Crystal & Space group & Case & Method & Result \\
\hline
rhodium diarsenide & P21/c, #14 & at 600 K & r2SCAN meta-GGA & lattice thermal conductivity 13 W/(m K); isotopically pure lattice thermal conductivity 13 W/(m K); lattice thermal conductivity in 100 nm grains 8.5 W/(m K); lattice thermal diffusivity 5.7 mm²/s; isochoric heat capacity 2.32 MJ/(m³ K); heat capacity weighted anharmonic linewidth percent of frequency 0.53 \\
SrCa5S6 & C2/m & at 600 K & r2SCAN meta-GGA & lattice thermal conductivity 4.6 W/(m K); isotopically pure lattice thermal conductivity 4.6 W/(m K); lattice thermal conductivity in 100 nm grains 3.3 W/(m K); lattice thermal diffusivity 2.7 mm²/s; isochoric heat capacity 1.70 MJ/(m³ K); heat capacity weighted anharmonic linewidth percent of frequency 2.2 \\
NiInGaF6 & P312, #149 & at 300 K & r²SCAN+U & lattice thermal conductivity 1.3 W/(m K); isotopically pure lattice thermal conductivity 1.3 W/(m K); lattice thermal conductivity in 100 nm grains 1.2 W/(m K); lattice thermal diffusivity 0.56 mm²/s; isochoric heat capacity 2.26 MJ/(m³ K); heat capacity weighted anharmonic linewidth percent of frequency 5.6 \\
MgBe2Se3 & Cc, #9 & at 600 K & r2SCAN meta-GGA & lattice thermal conductivity 8.7 W/(m K); isotopically pure lattice thermal conductivity 9.1 W/(m K); lattice thermal conductivity in 100 nm grains 5.3 W/(m K); lattice thermal diffusivity 4.4 mm²/s; isochoric heat capacity 1.99 MJ/(m³ K); heat capacity weighted anharmonic linewidth percent of frequency 1.7 \\
BaSrSiO4 & P212121, #19 & at 300 K & r2SCAN meta-GGA & lattice thermal conductivity (a) 1.5 W/(m K); lattice thermal conductivity (b) 1.8 W/(m K); lattice thermal conductivity (c) 1.5 W/(m K) \\
MgHgTe2 & R3m, #160 & at 300 K & r²SCAN+rVV10 & lattice thermal conductivity 1.6 W/(m K); isotopically pure lattice thermal conductivity 1.6 W/(m K); lattice thermal conductivity in 100 nm grains 1.1 W/(m K); lattice thermal diffusivity 1.3 mm²/s; isochoric heat capacity 1.17 MJ/(m³ K); heat capacity weighted anharmonic linewidth percent of frequency 5.8 \\
cassiterite (tin(IV) oxide) & - & at 600 K & r2SCAN meta-GGA & lattice thermal conductivity 20 W/(m K); isotopically pure lattice thermal conductivity 20 W/(m K); lattice thermal conductivity in 100 nm grains 13 W/(m K); lattice thermal diffusivity 6.3 mm²/s; isochoric heat capacity 3.14 MJ/(m³ K); heat capacity weighted anharmonic linewidth percent of frequency 1.7 \\
chalcopyrite copper aluminum selenide & - & at 300 K & r2SCAN meta-GGA & lattice thermal conductivity (a) 5.6 W/(m K); lattice thermal conductivity (b) 5.6 W/(m K); lattice thermal conductivity (c) 6.1 W/(m K) \\
ZnCrTiS4 & Imma & at 600 K & r2SCAN meta-GGA & lattice thermal conductivity (a) 5.0 W/(m K); lattice thermal conductivity (b) 5.6 W/(m K); lattice thermal conductivity (c) 5.4 W/(m K) \\
double perovskite Sr2NdSbO6 & - & at 300 K & r2SCAN meta-GGA & lattice thermal conductivity 2.7 W/(m K); isotopically pure lattice thermal conductivity 2.7 W/(m K); lattice thermal conductivity in 100 nm grains 2.0 W/(m K); lattice thermal diffusivity 1.2 mm²/s; isochoric heat capacity 2.29 MJ/(m³ K); heat capacity weighted anharmonic linewidth percent of frequency 3.0 \\
scheelite-type yttrium orthoarsenate & - & at 300 K & r2SCAN meta-GGA & lattice thermal conductivity 12 W/(m K); isotopically pure lattice thermal conductivity 12 W/(m K); lattice thermal conductivity in 100 nm grains 8.1 W/(m K); lattice thermal diffusivity 4.5 mm²/s; isochoric heat capacity 2.58 MJ/(m³ K); heat capacity weighted anharmonic linewidth percent of frequency 1.1 \\
SrGeN2 & C2/c, #15 & at 600 K & r2SCAN meta-GGA & lattice thermal conductivity (a) 2.1 W/(m K); lattice thermal conductivity (b) 2.1 W/(m K); lattice thermal conductivity (c) 1.2 W/(m K) \\
CrVF6 & R-3, #148 & at 600 K & r²SCAN+U & lattice thermal conductivity (a) 5.4 W/(m K); lattice thermal conductivity (b) 5.4 W/(m K); lattice thermal conductivity (c) 8.0 W/(m K) \\
Sr6TeSe3S2 & C2/m, #12 & at 300 K & r²SCAN+rVV10 & lattice thermal conductivity (a) 4.7 W/(m K); lattice thermal conductivity (b) 5.5 W/(m K); lattice thermal conductivity (c) 4.7 W/(m K) \\
CaScAlSiO6 & P21/c, #14 & at 600 K & r2SCAN meta-GGA & lattice thermal conductivity (a) 3.9 W/(m K); lattice thermal conductivity (b) 2.9 W/(m K); lattice thermal conductivity (c) 3.0 W/(m K) \\
SrCaAl4O8 & Imm2 & at 600 K & r2SCAN meta-GGA & lattice thermal conductivity 2.2 W/(m K); isotopically pure lattice thermal conductivity 2.2 W/(m K); lattice thermal conductivity in 100 nm grains 2.1 W/(m K); lattice thermal diffusivity 0.77 mm²/s; isochoric heat capacity 2.91 MJ/(m³ K); heat capacity weighted anharmonic linewidth percent of frequency 5.0 \\